Within PET-OMAD-S (machine-learned potential), ZrSe3 in P21/m (remark: doubtful: it includes the strain energy of another functional's geometry) is found to have a formation energy from the elements of -1.1 eV/atom.
InAlPAs in R3m was studied in HSE06, where its calculated band gap equals 2.1 eV.
Within MACE-MPA-0 (machine-learned potential), monoclinic Ru3RhCo2Al6 in P2/m is found to have a lowest Γ-point phonon frequency excluding acoustic modes (imaginary reported as negative) of 124.3 cm⁻¹.
Within MACE-MPA-0+D3(BJ) (machine-learned potential), Mo3SSe3Te2 in Cm is found to have a compression modulus of 50 GPa.
The (1 1 0) surface of tetragonal CoPtAl2 in P4/mmm (4.2 Å film) was studied in LDA (remark: doubtful: it includes the strain energy of another functional's geometry), where its surface formation energy equals 2.1 J m⁻².
Within r2SCAN, SnGeSi2O8 in Pm is found to have a volume per atom of 9 A^3/atom.
Within PBE, a neutral Ru vacancy in BaSrRu2O6 in Imm2 (30-atom cell) is found to have an average nearest-neighbor outward relaxation at the defect site of 0.186 Å and a maximum host-atom displacement Δr_max of 0.299 Å.
Within WC, a freestanding sheet of Ga6Se3Te2S (remark: doubtful) is found to have a valence band maximum below the vacuum level of 5.4 eV.